Crystal; System; Theory; Remark; Result
monoclinic HfO2; carbon in an interstitial position (C_{i}), defect charge of +2; DFT-r2SCAN; such values missed their lab check; initial-state O 1s binding-energy shift from the perfect crystal (one atom 4.4 Å from the defect's centre) 0.73 eV
gaseous SiMe2Cl; name: chlorodimethylsilicon; PBE0-D3(BJ)//ωB97X-D3(BJ); this method's mean absolute error is over its lab check's limit; adiabatic electron affinity 1.36 eV
wurtzite AlN with Zn on 4.17% of the cation sites and Hf on 4.17% of the cation sites; stress-free, one quasi-random Al44Zn2Hf2N48 cell, single domain; DFT-HSE06; not checked against measurements; "elastic constant C11 383 GPa; elastic constant C12 142 GPa; elastic constant C13 115 GPa; elastic constant C33 348 GPa; elastic constant C44 115 GPa"
amorphous indium gallium zinc oxide with an atomic ratio of In:Ga:Zn = 2:3:1; O atom (bonded to 2 Ga and 1 Zn at 1.84 to 1.94 Å), defect-free, melt-quenched sample 1; DFT-r2SCAN; "such values missed their lab check; a learned potential made the glass"; "quadrupole coupling C_Q of ¹⁷O 4.69 MHz; field-gradient asymmetry η 0.53"
SiN on Si-terminated RhSi(011) (MnP prototype, axes b < a < c); -; rev-vdW-DF2; -; "net Bader charge on the adsorbate -0.65 e; work function change on adsorption (one adsorbate per 1.58 nm²) 0.07 eV; highest harmonic wavenumber of the adsorbate 815 cm-1"
free pair of neutral molybdenum atoms; lowest-energy state found, separate α and β spatial orbitals; scalar-relativistic PBE0; unlike r2SCAN's; "net number of unpaired spins (0.5 Å apart) 0.00; net number of unpaired spins (0.7 Å apart) 0.00"
aqueous cleavage of the Si-N bond of Si(NHSiH3)3-NH2 (a cluster model of silicon nitride) by H2O2 (keeping its O-O bond); explicit solvation by 3 further H2O, 1 mol dm⁻³ etchant, by an associative mechanism; PBE0-D3(BJ)/SMD//B3LYP-D4; "this method missed its lab check; the change with temperature is unreliable; ωB97M-V's Si-N barriers are far below those from measured etch rates"; log10 of the Eyring rate per bond in s⁻¹ (80 °C, 1 mol/L of etchant) 3.2
the reaction CH3CCH* + O* → CH3CC* + OH* on Mo(321); -; harmonic transition-state theory on rev-vdW-DF2; this method missed its lab check on barriers; "log10 of the forward rate constant in s⁻¹ (200 °C, per site at unit coverages) -0.8; log10 of the forward rate constant in s⁻¹ (300 °C, per site at unit coverages) 1.6; log10 of the forward rate constant in s⁻¹ (400 °C, per site at unit coverages) 3.3; log10 of the backward rate constant in s⁻¹ (300 °C, per site at unit coverages) 4.9"